We ran r²SCAN shifted to the HSE06 gap on rhombohedral Pb4Y3BiO14 (#166) and found that its calculated absorption onset relative to the band gap is 0.91 eV, its photon energy at which the direct absorption coefficient reaches 10 μm⁻¹ is 3.43 eV, its optical absorption coefficient for vertical transitions at a wavelength of 589 nm is 0.00 per μm and its photovoltaic efficiency limit of a 0.5 μm film from direct optical transitions is 2.1 %. We ran r²SCAN shifted to the HSE06 gap on monoclinic CaAgP (#11) and found that its calculated absorption onset relative to the band gap is 0.43 eV, its photon energy at which the direct absorption coefficient reaches 10 μm⁻¹ is 1.87 eV, its optical absorption coefficient for vertical transitions at a wavelength of 589 nm is 11 per μm and its photovoltaic efficiency limit of a 0.5 μm film from direct optical transitions is 14.9 %. When hexagonal NaNbO2 (#194) is calculated with r²SCAN shifted to the HSE06 gap, the calculated absorption onset relative to the band gap is 0.14 eV, the photon energy at which the direct absorption coefficient reaches 10 μm⁻¹ is 2.66 eV, the optical absorption coefficient for vertical transitions at a wavelength of 589 nm is 0.00 per μm and the photovoltaic efficiency limit of a 0.5 μm film from direct optical transitions is 13.3 %. We ran r²SCAN+rVV10 shifted to the HSE06 gap on triclinic BaAg2OsCl8 (#2) and found that its calculated absorption onset relative to the band gap is 0.05 eV, its photon energy at which the direct absorption coefficient reaches 10 μm⁻¹ is 1.60 eV, its optical absorption coefficient for vertical transitions at a wavelength of 589 nm is 21 per μm and its photovoltaic efficiency limit of a 0.5 μm film from direct optical transitions is 26.3 %. We ran r²SCAN shifted to the HSE06 gap on Lu2Ti2O5Se2 (I4/mmm) and found that its calculated absorption onset relative to the band gap is 0.82 eV, its photon energy at which the direct absorption coefficient reaches 10 μm⁻¹ is 2.90 eV, its optical absorption coefficient for vertical transitions at a wavelength of 589 nm is 4.3 per μm and its photovoltaic efficiency limit of a 0.5 μm film from direct optical transitions is 13.4 %. We ran r²SCAN shifted to the HSE06 gap+SOC on trigonal Sn2PoS6 (#162) and found that its calculated absorption onset relative to the band gap is 0.14 eV, its photon energy at which the direct absorption coefficient reaches 10 μm⁻¹ is 2.11 eV, its optical absorption coefficient for vertical transitions at a wavelength of 589 nm is 9.4 per μm and its photovoltaic efficiency limit of a 0.5 μm film from direct optical transitions is 25.4 %. When RaDyAgS3 (C2/m) is calculated with r²SCAN+rVV10 shifted to the HSE06 gap (remark: 4f levels left out), the calculated absorption onset relative to the band gap is 0.68 eV, the photon energy at which the direct absorption coefficient reaches 10 μm⁻¹ is 3.51 eV, the optical absorption coefficient for vertical transitions at a wavelength of 589 nm is 0.010 per μm and the photovoltaic efficiency limit of a 0.5 μm film from direct optical transitions is 10.9 %. When Na3Rh3TiS8 (R-3m) is calculated with r²SCAN shifted to the HSE06 gap, the calculated absorption onset relative to the band gap is 0.23 eV, the photon energy at which the direct absorption coefficient reaches 10 μm⁻¹ is 2.08 eV, the optical absorption coefficient for vertical transitions at a wavelength of 589 nm is 13 per μm and the photovoltaic efficiency limit of a 0.5 μm film from direct optical transitions is 20.6 %.